Calculated properties

GaAlAs2 (P-4m2) with C on 3.12% of the As sites (6.8×10²⁰ cm⁻³), ordered alloy, periodic array of neutral dopants, at the undoped r2SCAN lattice, no spin-orbit coupling
functional: r2SCAN
remark: not checked against measurements
Γ-valley energy relative to the conduction band minimum in the undoped host: 0.074 eV
doping-induced shift of the Γ valley relative to the conduction band edge: -0.078 eV
separation above the conduction band edge of the valley at 0.94 of the way from Γ to M, undoped host: 0.304 eV
change on doping of the conduction-band valley energy at 0.94 from Γ to M relative to E_C: 0.029 eV

standard-density a-SiO₂ network prepared by the bond-switch technique, one HCl molecule, at the migration bottleneck of one glass model, centred 2.49 Å from the nearest atom before gas insertion, tightest contact 2.55 Å from guest H to host O
functional: rev-vdW-DF2 on r2SCAN+rVV10 geometries
remark: not checked against measurements; the glass is a bond-switching model; the gas only turns or shifts at the saddle; the top is approximate, as no saddle converged
E_a for permeation (highest transition state on the easiest route through the glass vs. the free gas): 0.49 eV
diffusion barrier (highest point on the lowest-barrier path through the glass, relative to the lowest-energy site): 0.90 eV

monoclinic HfO₂(001) after amination, with bridge-bonded NH₂ at 3.8 nm⁻² and bridge-bonded OH at 3.8 nm⁻², F atom (bonded to 2 Hf of the surface) of reacted MoF6 (split into F5Mo (on O) and F (on Hf)), surface coverage 0.95 nm⁻²
functional: HSE06 ΔSCF on r2SCAN+rVV10 geometries
remark: its lab check passed, but had no case like this; the surface is metastable, as it has a lower form; other products may be lower
F 1s core ionization energy (relative to the vacuum level of the surface with no adsorbate, calibrated using one experimental peak): 689.43 eV

gaseous V(CH3N(CH3)NH)Cl3
functional: ωB97M-V//ωB97X-D3(BJ)
ground-state spin multiplicity: 2

C segregated at the Σ5 (210)[001] symmetric tilt grain boundary in fcc Au, one segregated atom for every 0.76 nm² of boundary
functional: RPBE
remark: only its sign in r2SCAN was checked against measurements
Rice-Wang change in work of separation per solute atom, solute at its most stable site on either fracture surface (negative if embrittling): -0.37 eV

ordered Hf₀.₅Zr₀.₅O₂ (space group Pc), Ta–H defect pair (Ta_Hf–Hᵢ), total spin moment of 0 μB in the +2 charge state and 1 μB in the +1 charge state
functional: HISS + one-dimensional multiphonon theory with HSE06 coupling
remark: one charge is never the lowest (negative U); the pair isn't bound at some charges; from an extrapolated curve; near or past the s-wave limit, so it only shows fast capture; such values missed their lab check badly, and real capture can be far faster
electron capture cross-section σ_n at room temperature via direct multiphonon emission, defect charge q = +2 before capture: 2.6e-14 cm²

(001)-oriented silicon (2×1 surface, bare apart from the active site), band of the bend of SiH bonded to two Si and Sn (the higher in wavenumber of 2 such; one mode per cell) at the reacting site before the step H* + H* → H2(g) (at the two atoms of one dimer (Si-H and Sn-H)), 2.4 nm² supercell
functional: PBEsol
remark: not checked against measurements
out-of-plane IR intensity per cell: 0.0 km/mol

cyclo[CH₂CH₂CHCHCH₂CHCHCH] adsorbate on the Al/Cu-terminated (101) surface of the θ phase of CuAl₂
functional: rev-vdW-DF2
remark: this method missed its lab check
formation energy relative to CH₄(g) and H₂(g): 7.79 eV